Calculated properties

the molecular O2 interstitial defect in a-InGaZnO4 cooled at a rate of 3 K ps⁻¹ (cavity-adjacent position occupied in the 0 charge state by spin-triplet O2, both O atoms uncoordinated by metal) was studied in DD-PBE0 (remark: a learned potential made the glass; not checked against measurements, and a related check on crystals missed; one site in one model), where its (2-/0) charge transition level below the CBM equals 0.88 eV, its (-/0) charge transition level below the CBM equals 1.00 eV and its (2-/-) charge transition level below the CBM equals 0.75 eV.